Calculated properties

EAM (force field) gives Cu5Pt6W (No. 65) (remark: doubtful: it relaxed to a cell whose proportions differ from the given one's by over 8%) a shear modulus (Hill average) of 52.27 GPa, a Young's modulus (Hill average) of 144.2 GPa, a Poisson's ratio (Hill average) of 0.380, a longitudinal speed of sound in a polycrystal of 3.964 km/s, a transverse speed of sound in a polycrystal of 1.745 km/s and an elastic Debye temperature of 246.4 K.

HSE12s gives the (10-11) surface of Cu3Ge (P63/mmc) (12.2 Å film) a density of states within about 0.2 eV of the Fermi level of 0.230 states/eV per atom.

rVV10 gives a (1 0 0)-oriented surface of CuBaSi (No. 129) (4.2-Å-thick slab) (remark: doubtful) a density of states within about 0.2 eV of the Fermi level of 0.630 states/eV per atom.

hybrid DFT (HSE06) predicts that Au2Nb3Ta (No. 74) has a density of states within about 0.4 eV of the Fermi level of 0.562 states/eV per atom and an energy of mixing from Nb2Au and Ta2Au in the P4/nmm structure of -2.740 meV/atom.

hybrid DFT (HSE06) gives La_Ba (site 2 of 4) in Al13Ba7 (No. 164) (1/14 substitution) a substitution energy of -0.76 eV.

DFT (PBEsol) gives Ru3TiSc2Si3 (No. 38) an elastic Debye temperature of 531.1 K.

hybrid DFT (HSE06) gives a (1 0 0)-oriented surface of CuRbO2 (No. 63) (4.9-Å-thick slab) a mean distance to the nearest neighbour of 2.022 Å, a distance between the film's outermost nuclei of 2.948 Å and a shortest distance between two atoms of 1.805 Å.

DFT (PBEsol) gives AlAg2Sc2 (No. 65) a density of states within about 0.2 eV of the Fermi level of 0.869 states/eV per atom.